{"compound": "Ti2Nb2Te", "space_group": "P4/nmm", "method": "r2SCAN+rVV10", "bulk modulus [GPa]": 73}
{"compound": "Y5SrP2S4", "space_group": "P-3m1", "system": "wavelength: 633, thickness: 10", "method": "PBEsol, from the optical spectrum", "intraband plasma frequency [eV]": 4.28}
{"compound": "ClF8P(10-1) slab", "space_group": "P-1", "method": "r2SCAN+rVV10", "remark": "may be polar", "E_surf [J/m^2]": 0.34}
{"compound": "CaNbPd6", "space_group": "Fm-3m", "system": "spin-orbit: if heavy", "method": "r²SCAN", "300 K resistivity of 8-nm-wide square nanowires from r2SCAN, corrected for spin-orbit interaction where applicable [micro-ohm cm]": 25.5}
{"compound": "TaBeYO5", "space_group": "C2/c", "method": "r2SCANh", "magnetization M [μ_B/atom]": 0.00}
{"compound": "cubic hafnium molybdate", "space_group": "P213", "method": "r2SCAN+rVV10", "E_form [eV per atom]": -2.54}
{"compound": "Mg2CuSe6", "space_group": "Pnnm", "method": "r2SCAN+rVV10", "ρ_calc [g cm⁻³]": 4.98, "energy relative to the most stable decomposition products [meV atom⁻¹]": 76, "cohesive energy [eV per atom]": 3.31, "density of states at the Fermi energy [per eV per atom]": 0.46}
{"compound": "Pt2PdS3", "space_group": "Pmmm", "method": "r²SCAN", "average volume per atom [Å³ per atom]": 18.7}
{"compound": "CuAlTe2", "space_group": "P-4m2", "system": "carriers: electrons", "method": "a thermal average over PBEsol's bands (fitted to HSE06's, with spin-orbit coupling)", "HSE06 conductivity effective mass of electrons [mₑ]": 0.238}
{"compound": "TiHfZn2N4", "space_group": "Pc", "method": "r²SCAN", "computed minimum direct energy gap [eV]": 2.31}
{"compound": "Os2RuHf3", "space_group": "P4/mmm", "method": "r²SCAN", "E_form [eV per atom]": -0.83}
{"compound": "ordered Mg0.25Hg0.75", "space_group": "Pm-3m", "method": "G0W0 from r2SCAN", "G0W0 electron lifetime at 2 eV [fs]": 11.7, "G0W0 electron inelastic mean free path at 2 eV [nm]": 18.0, "G0W0 electron inelastic mean free path at 5 eV [nm]": 3.4, "G0W0 quasiparticle lifetime of holes 2 eV below the Fermi level [fs]": 9.5, "inelastic scattering length of holes at 2 eV in the G0W0 approximation [nm]": 11.1}
{"compound": "LaTe2S", "space_group": "Cmcm", "method": "r2SCAN+rVV10", "charge-current spin polarization P_j (majority spin positive) [%]": 0.00, "r.m.s. velocity on the Fermi surface [10⁵ m/s]": 16.86, "smallest unscreened plasma frequency for any polarisation direction [eV]": 0.23, "resistivity–mean free path product [10⁻¹⁶ Ω m²]": 19.8, "resistivity × electron MFP, best axis [10⁻¹⁶ Ω m²]": 13.1, "max. eigenvalue of the ω_p tensor [eV]": 7.95}
{"compound": "NbTeSe", "space_group": "Imm2", "method": "PBEsol", "magnetization M [μ_B/atom]": 0.00}
{"compound": "IrNi5", "space_group": "C2/m", "method": "r²SCAN", "maximum on-site magnetic moment [μ_B]": 0.91, "μ_0M_s [T]": 0.83, "magnitude of the spin polarization at the Fermi level [%]": 71, "min(E_non-FM) − E_FM [meV per magnetic atom]": 54}
{"compound": "SnCu4P10", "space_group": "R3m", "system": "temperature: 600, bands: hse06, carriers: electrons, doping: 19", "method": "AMSET without the carriers' screening of phonons (r2SCAN's bands fitted to HSE06's, with spin-orbit coupling)", "AMSET electron drift mobility at T = 600 K [cm² V⁻¹ s⁻¹]": 350, "AMSET-calculated n-type mobility at 600 K along the axis with the second-highest mobility [cm² V⁻¹ s⁻¹]": 321, "ratio of POP to total scattering rate for electrons in the pristine crystal at T = 600 K [%]": 94, "Fröhlich scattering rate for electrons in the pristine material at 600 K [per ps]": 19.0, "electron mobility at n = 10¹⁹ cm⁻³ and 600 K (AMSET) [cm² V⁻¹ s⁻¹]": 237, "n-type electrical conductivity from AMSET at a carrier density of 10¹⁹ cm⁻³ and T = 600 K [S/cm]": 380}
{"compound": "BeGeN2(101) slab", "space_group": "P-4m2", "method": "r²SCAN", "remark": "may be polar", "E_surf [J/m^2]": 3.17}
{"compound": "Au5Si3", "space_group": "Cmmm", "method": "r²SCAN", "charge-current spin polarization P_j (majority spin positive) [%]": 0.00, "smallest unscreened plasma frequency for any polarisation direction [eV]": 1.70, "max. eigenvalue of the ω_p tensor [eV]": 4.67, "resistivity–mean free path product [10⁻¹⁶ Ω m²]": 24.9, "resistivity × electron MFP, best axis [10⁻¹⁶ Ω m²]": 17.2, "product of bulk resistivity and mean free path along the least favourable axis [10⁻¹⁶ Ω m²]": 99.1}
{"compound": "CuHfSi", "space_group": "Pnma", "method": "r²SCAN", "computed band-gap energy [eV]": 0.00}
{"compound": "NbTaTi2O8", "space_group": "P1", "method": "r2SCAN+U", "computed minimum direct energy gap [eV]": 1.24}
{"compound": "hexagonal Sb2Te", "space_group": "P-3m1", "method": "vdW-DF-cx", "magnetization M [μ_B/atom]": 0.00}
{"compound": "Bi2OS2", "space_group": "P4/nmm", "system": "carriers: holes", "method": "PBEsol, with HSE06's band energies", "hole mobility μ_h along the most favorable axis, calculated with full matrix elements [cm² V⁻¹ s⁻¹]": 220, "in-plane hole mobility (ab plane of a tetragonal, trigonal or hexagonal crystal) [cm² V⁻¹ s⁻¹]": 220, "μ_h along c (tetragonal, trigonal or hexagonal) [cm² V⁻¹ s⁻¹]": 5, "hole weighted mobility μ_w [cm² V⁻¹ s⁻¹]": 260, "τ_m (holes) [fs]": 22, "magnitude of the Seebeck coefficient at a hole concentration of 10¹⁸ cm⁻³ in that model [μV K⁻¹]": 470}
{"compound": "IrRh8Ru2V", "space_group": "P4/mmm", "method": "r²SCAN", "magnetization M [μ_B/atom]": 0.00}
{"compound": "Fe3Ir2TeS12", "space_group": "P21/m", "method": "r²SCAN", "bulk modulus [GPa]": 65}